At the PBEsol level, a 2D slab of PbSO4 shows an electron affinity of 3.25 eV. According to WC, a sheet of MoO3 (+1% biaxial strain in its plane) has an electron affinity of 6.69 eV. According to PBE, a 2D slab of ordered In0.75Ga0.25S (remark: doubtful) has an electron affinity of 4.42 eV. At the PBE+D3(BJ) level, a 2D slab of ordered Ge0.5Sn0.5S2 shows an electron affinity of 5.78 eV. According to PBEsol, a 2D slab of BiSbSe3 (+1.2% biaxial strain in its plane) has an electron affinity of 5.36 eV. According to vdW-DF-C09, a 2D slab of TiSSe (remark: doubtful) has an electron affinity of 5.95 eV. According to PBE, a 2D slab of ordered HfPtSe1.5S2.5 has an electron affinity of 4.72 eV. At the WC level, a 2D slab of CrSBr (+1.2% uniaxial strain in its plane, at right angles to a shortest lattice vector) shows an electron affinity of 5.52 eV. At the SCAN level, a 2D slab of lead bismuth selenide PbBi2Se4 shows an electron affinity of 5.02 eV. According to HSE06@PBE, a 2D slab of lead tin oxide PbSn3O4 (+2.4% uniaxial strain along a shortest lattice vector) (remark: doubtful) has an electron affinity of 1.99 eV. At the r2SCAN+D3(BJ) level, a sheet of ScBiSe2Te (remark: doubtful) shows an electron affinity of 4.01 eV. According to PBE, a 2D slab of BiOI (+3% uniaxial strain along a shortest lattice vector) has an electron affinity of 4.97 eV. According to PBEsol, a sheet of Sb2SeTe2 (+0.5% biaxial strain in its plane) (remark: doubtful) has an electron affinity of 4.74 eV. According to PBE+D3, a 2D slab of BiSbTe3 (-3% biaxial strain in its plane) has an electron affinity of 3.96 eV. According to LDA, a sheet of Al2TeSe (+2% biaxial strain in its plane) has an electron affinity of 3.92 eV. At the HSE06 level, a 2D slab of tin oxide SnO2 (-1% uniaxial strain in its plane, at right angles to a shortest lattice vector) shows an electron affinity of 5.14 eV. According to r2SCAN, a 2D slab of Bi2SSe2 has an electron affinity of 5.07 eV. According to HSE03, a sheet of PbO (+2.4% uniaxial strain in its plane, at right angles to a shortest lattice vector) has an electron affinity of 1.78 eV. At the LDA level, a sheet of SnGeSeTe (remark: doubtful) shows an electron affinity of 3.52 eV. According to HSE06@PBE, a 2D slab of ordered BiBr1.5I1.5 (+2.4% uniaxial strain in its plane, at right angles to a shortest lattice vector) (remark: doubtful) has an electron affinity of 3.91 eV. According to HSE06, a 2D slab of ordered Sn0.5Ge0.5Bi2Te4 (+2% uniaxial strain along a shortest lattice vector, other dimensions held) has an electron affinity of 4.34 eV. According to HSE06, a 2D slab of AsSbSeTe2 (+6% biaxial strain in its plane) (remark: doubtful) has an electron affinity of 5.20 eV. At the vdW-DF-cx level, a 2D slab of thallium oxide Tl4O3 shows an electron affinity of 3.44 eV. At the HSEsol level, a sheet of GaSe shows an electron affinity of 3.43 eV.